CCSD(T)//ωB97X-D3(BJ) gives the gas-phase dissociative electron attachment e⁻ + PN → P⁻ + N (parent molecule: phosphorus mononitride) (remark: not checked against measurements) a thermodynamic threshold (T = 0 K) of 5.39 eV.
B2GP-PLYP-D3(BJ)//ωB97X-D3(BJ) gives the gas-phase dissociative electron attachment e⁻ + GeEt → Ge⁻ + C2H5 (remark: not checked against measurements) a thermodynamic threshold (T = 0 K) of 1.26 eV.
CCSD(T)//ωB97X-D3(BJ) predicts that the gas-phase dissociative electron attachment e⁻ + GeMe3I → GeMe2I + CH3⁻ (remark: not checked against measurements) has a thermodynamic threshold (T = 0 K) of 3.33 eV.
ωB97M-V//ωB97X-D3(BJ) predicts that the gas-phase dissociative ionization e⁻ + EtC≡CEt → CH3CH2CC⁺ (rearranged) + C2H5 + 2 e⁻ (parent molecule: 3-hexyne) has a thermodynamic threshold (T = 0 K) of 12.93 eV.
PBE0-D3(BJ)//ωB97X-D3(BJ) gives the gas-phase dissociative ionization e⁻ + Rh(NH3) → Rh + NH3⁺ + 2 e⁻ (remark: not checked against measurements; a ground state's spin is unsure; an atom's spin-orbit lowering may be too small) a thermodynamic threshold (T = 0 K) of 10.78 eV.
CCSD(T)//ωB97X-D3(BJ) gives the gas-phase dissociative ionization e⁻ + GeMe2(OMe) → GeMe2 + OCH3⁺ (rearranged) + 2 e⁻ (remark: not checked against measurements; a structure keeps a stray imaginary mode) a thermodynamic threshold (T = 0 K) of 9.87 eV.
r2SCAN-D4//ωB97X-D3(BJ) gives the gas-phase dissociative electron attachment e⁻ + POCl → PCl⁻ + O (remark: not checked against measurements) a thermodynamic threshold (T = 0 K) of 5.37 eV.
B2GP-PLYP-D3(BJ)//ωB97X-D3(BJ) predicts that the gas-phase dissociative electron attachment e⁻ + TiCl4(OMe2) → TiCl4⁻ + Me2O (remark: not checked against measurements) has a thermodynamic threshold (T = 0 K) of -2.20 eV.
B2GP-PLYP-D3(BJ)//ωB97X-D3(BJ) predicts that the gas-phase dissociative ionization e⁻ + Mo(NtBu)2H → Mo(NtBu)H⁺ + NtBu + 2 e⁻ (remark: not checked against measurements; the double hybrid and the other functionals disagree; spin-contaminated) has a thermodynamic threshold (T = 0 K) of 11.83 eV.
CCSD(T)//ωB97X-D3(BJ) gives dissociative ionization of gaseous GeFCl2 into GeFCl + Cl⁺ + 2 e⁻ by electron impact (remark: not checked against measurements) a thermodynamic threshold (T = 0 K) of 14.65 eV.
ωB97M-V//ωB97X-D3(BJ) gives the gas-phase dissociative electron attachment e⁻ + Mo(EtCp)2H2 → Mo(EtCp)2H⁻ + H (remark: not checked against measurements) a thermodynamic threshold (T = 0 K) of 2.15 eV.
r2SCAN-D4//ωB97X-D3(BJ) predicts that the gas-phase dissociative ionization e⁻ + dmap → (CH3)2NCH2CHO + CH3⁺ + 2 e⁻ (parent molecule: 1-dimethylamino-2-propoxyl radical) (remark: not checked against measurements) has a thermodynamic threshold (T = 0 K) of 10.78 eV.
ωB97M-V//ωB97X-D3(BJ) gives the electron-impact fragmentation of CF3CH2OH gas into the cation CF3CHOH⁺ and the atomic anion H⁻ (parent molecule: 2,2,2-trifluoroethanol) (remark: not checked against measurements) a thermodynamic threshold (T = 0 K) of 11.44 eV.
ωB97M-V//ωB97X-D3(BJ) predicts that the gas-phase dissociative electron attachment e⁻ + Me2NNH2 → (CH3)2NNH⁻ + H (parent molecule: 1,1-dimethylhydrazine) (remark: not checked against measurements) has a thermodynamic threshold (T = 0 K) of 3.42 eV.
ωB97M-V//ωB97X-D3(BJ) gives the gas-phase dissociative ionization e⁻ + Sb(OMe) → Sb + OCH3⁺ (rearranged) + 2 e⁻ (remark: not checked against measurements) a thermodynamic threshold (T = 0 K) of 9.64 eV.
ωB97M-V//ωB97X-D3(BJ) predicts that the gas-phase dissociative electron attachment e⁻ + SiH3(SH) → SiH2(SH)⁻ + H (remark: not checked against measurements) has a thermodynamic threshold (T = 0 K) of 2.05 eV.